{"formula": "La₃NPBi", "sg": "P2₁/m", "xc": "GGA-PBEsol", "remark": "without LO-TO splitting", "maximum zone-center phonon frequency (no LO-TO splitting) [cm⁻¹]": 512}
{"formula": "Zr₄CoAg", "sg": "P4/mcc", "xc": "EAM (force field)", "remark": "without LO-TO splitting", "maximum zone-center phonon frequency (no LO-TO splitting) [cm⁻¹]": 255}
{"formula": "La3RhPt2Sn3", "sg": "P-62m", "xc": "GGA-PBEsol", "remark": "without LO-TO splitting", "maximum zone-center phonon frequency (no LO-TO splitting) [cm⁻¹]": 192}
{"formula": "CaAg₄ZnGa₂", "sg": "R3̄m", "xc": "GGA-PBEsol", "remark": "without LO-TO splitting", "maximum zone-center phonon frequency (no LO-TO splitting) [cm⁻¹]": 209}
{"formula": "ZnSn2Bi", "sg": "R3m", "xc": "PET-MAD-S 1.6 (machine-learned potential)", "remark": "without LO-TO splitting", "maximum zone-center phonon frequency (no LO-TO splitting) [cm⁻¹]": 147}
{"formula": "YCuSTe", "sg": "P2₁/c", "xc": "GGA-PBEsol", "remark": "without LO-TO splitting", "maximum zone-center phonon frequency (no LO-TO splitting) [cm⁻¹]": 308}
{"formula": "Pd₃ZnIn₂", "sg": "P4/mmm", "xc": "SevenNet-l3i5 (machine-learned potential)", "remark": "doubtful: it relaxed to a cell whose proportions differ from the given one's by over 8%; without LO-TO splitting", "maximum zone-center phonon frequency (no LO-TO splitting) [cm⁻¹]": 161}
{"formula": "Ti₂Ni₂AlBi", "sg": "I4̄2d", "xc": "GGA-PBEsol", "remark": "without LO-TO splitting", "maximum zone-center phonon frequency (no LO-TO splitting) [cm⁻¹]": 352}
{"formula": "Ta₆CrRu", "sg": "I4/mmm", "xc": "MACE-MPA-0 (machine-learned potential)", "remark": "without LO-TO splitting", "maximum zone-center phonon frequency (no LO-TO splitting) [cm⁻¹]": 223}
{"formula": "Hf4Fe", "sg": "I4/m", "xc": "PET-OMat-S (machine-learned potential)", "remark": "without LO-TO splitting", "maximum zone-center phonon frequency (no LO-TO splitting) [cm⁻¹]": 156}
{"formula": "HgZn₄S₂Te₃", "sg": "R3m", "xc": "Stillinger-Weber (force field)", "remark": "without LO-TO splitting", "maximum zone-center phonon frequency (no LO-TO splitting) [cm⁻¹]": 412}
{"formula": "Ti₄GaC₂As", "sg": "P6̄m2", "xc": "SevenNet-0 (machine-learned potential)", "remark": "without LO-TO splitting", "maximum zone-center phonon frequency (no LO-TO splitting) [cm⁻¹]": 527}
{"formula": "Pd₃Se₄", "sg": "C2/m", "xc": "GGA-PBEsol", "remark": "without LO-TO splitting", "maximum zone-center phonon frequency (no LO-TO splitting) [cm⁻¹]": 213}
{"formula": "Ca₃Ag₃As₂Sb", "sg": "P6̄2m", "xc": "GGA-PBEsol", "remark": "without LO-TO splitting", "maximum zone-center phonon frequency (no LO-TO splitting) [cm⁻¹]": 232}
{"formula": "RhCu", "sg": "I4₁/amd", "xc": "GGA-PBEsol", "remark": "without LO-TO splitting", "maximum zone-center phonon frequency (no LO-TO splitting) [cm⁻¹]": 256}
{"formula": "Sc4PdCu2Ga", "sg": "R-3m", "xc": "GGA-PBEsol", "remark": "without LO-TO splitting", "maximum zone-center phonon frequency (no LO-TO splitting) [cm⁻¹]": 239}
{"formula": "Mg₂Pd₃Sn₃", "sg": "P6₃/mcm", "xc": "SevenNet-0 (machine-learned potential)", "remark": "without LO-TO splitting", "maximum zone-center phonon frequency (no LO-TO splitting) [cm⁻¹]": 329}
{"formula": "Mg3Y3Cu2Ga", "sg": "P-62m", "xc": "GGA-PBEsol", "remark": "without LO-TO splitting", "maximum zone-center phonon frequency (no LO-TO splitting) [cm⁻¹]": 271}
{"formula": "RhNi₄", "sg": "I4/mmm", "xc": "r²SCAN", "remark": "doubtful; without LO-TO splitting", "maximum zone-center phonon frequency (no LO-TO splitting) [cm⁻¹]": 284}
{"formula": "Mg₃Pd₄Al₂", "sg": "P3̄m1", "xc": "SevenNet-0 (machine-learned potential)", "remark": "without LO-TO splitting", "maximum zone-center phonon frequency (no LO-TO splitting) [cm⁻¹]": 272}
{"formula": "Zr₄NiS₈", "sg": "C2/m", "xc": "PET-OMat-S (machine-learned potential)", "remark": "without LO-TO splitting", "maximum zone-center phonon frequency (no LO-TO splitting) [cm⁻¹]": 330}
{"formula": "Y₂PdAs₂", "sg": "P6₃mc", "xc": "GGA-PBEsol", "remark": "without LO-TO splitting", "maximum zone-center phonon frequency (no LO-TO splitting) [cm⁻¹]": 229}
{"formula": "Ta₈Pt", "sg": "I4/mmm", "xc": "EAM (force field)", "remark": "without LO-TO splitting", "maximum zone-center phonon frequency (no LO-TO splitting) [cm⁻¹]": 152}
{"formula": "Ni₅CuAl₄", "sg": "P4/mmm", "xc": "GGA-PBEsol", "remark": "without LO-TO splitting", "maximum zone-center phonon frequency (no LO-TO splitting) [cm⁻¹]": 371}
{"formula": "SrIrZn2", "sg": "P63/mmc", "xc": "GGA-PBEsol", "remark": "without LO-TO splitting", "maximum zone-center phonon frequency (no LO-TO splitting) [cm⁻¹]": 205}
{"formula": "MgYPd2", "sg": "P4/mmm", "xc": "PET-OMat-S (machine-learned potential)", "remark": "without LO-TO splitting", "maximum zone-center phonon frequency (no LO-TO splitting) [cm⁻¹]": 260}
{"formula": "L12 AgCu₃", "sg": "Pm3̄m", "xc": "MACE-MPA-0 (machine-learned potential)", "remark": "without LO-TO splitting", "maximum zone-center phonon frequency (no LO-TO splitting) [cm⁻¹]": 207}
{"formula": "TaNb₂VC₂", "sg": "P3m1", "xc": "GGA-PBEsol", "remark": "without LO-TO splitting", "maximum zone-center phonon frequency (no LO-TO splitting) [cm⁻¹]": 663}
{"formula": "Mn₃Fe₄", "sg": "R3m", "xc": "MEAM (force field)", "remark": "not the ground state; without LO-TO splitting", "maximum zone-center phonon frequency (no LO-TO splitting) [cm⁻¹]": 244}
{"formula": "Ti₃SnC", "sg": "P4/mbm", "xc": "GGA-PBEsol", "remark": "without LO-TO splitting", "maximum zone-center phonon frequency (no LO-TO splitting) [cm⁻¹]": 636}
{"formula": "SrPbSe₂", "sg": "P4/mmm", "xc": "GGA-PBEsol", "remark": "without LO-TO splitting", "maximum zone-center phonon frequency (no LO-TO splitting) [cm⁻¹]": 156}
{"formula": "SrYCuSe₃", "sg": "P2₁/m", "xc": "PET-OMat-S (machine-learned potential)", "remark": "without LO-TO splitting", "maximum zone-center phonon frequency (no LO-TO splitting) [cm⁻¹]": 200}